compound & symmetry & system & theory & remark & result \\
\hline
rutile TiO2 & P42/mnm & Pd on Ti's site & r²SCAN with HSE06 band edges & a further charge may be stable & highest stable charge q 0.00 e \\
H/Si(100)-(2×1) (1 ML, one H per dimer atom) & - & surface Si atom (bonded to 3 Si, and to Hf of the adsorbate; 0.1 Å above the adsorbate-free surface's top heavy atom) beside the adsorbed product of the step Si-H* + Hf(OMe)4 → Si-Hf(OMe)3* + MeOH, θ = 0.85 nm⁻² & PBEsol ΔSCF on r²SCAN+rVV10 geometries & its lab check passed, but had no case like this; the product may have lower forms & binding energy E$_b$ of the silicon 2p3/2 level with respect to the vacuum level of the surface without adsorbates (calibrated to one measured line) 103.68 eV; E$_B$(Si 2p3/2) − E$_B$(substrate Si 2p3/2) -0.31 eV \\
amorphous SiO$_2$ with a methylated surface, used as a model of SiOCH, having 2.8 Si-CH$_3$ and 1.4 OH per square nanometer & - & bis(ethylcyclopentadienyl)ruthenium adsorbed on a full inhibitor layer of HCOOH (bound by HCOOH + OH* → CHO2* + H2O; 1.4 per nm²), less one molecule per cell,, 1.45 nm² supercell, gas pressure 10 Pa & transition-state theory on r²SCAN+rVV10 & not checked against measurements; one patch of a glass that a learned potential made; the slab may have a lower form; with estimated vibrations & lg θ$_{eq}$ for molecular adsorption at 250 °C, with no reactions considered -8.8 \\
Ir(111) slab with a p(2×2) array of O adatoms in threefold fcc positions (¼ monolayer) & - & surface Ir atom (bonded to 9 Ir, and to O of the adsorbate; 1.2 Å below the adsorbate-free surface's top heavy atom; one of 2 alike) beside reacted EtCOOH (split into C3H5O (on Ir and O) and OH (on Ir)), θ = 0.98 nm⁻² & PBEsol ΔSCF on r²SCAN+rVV10 geometries & its lab check passed, but had no case like this; other products may be lower & Ir 4f7/2 core-electron binding energy (CEBE) from E$_F$ on a scale anchored to one measured line 60.77 eV; E$_B$(Ir 4f7/2) − E$_B$(substrate Ir 4f7/2) -0.04 eV \\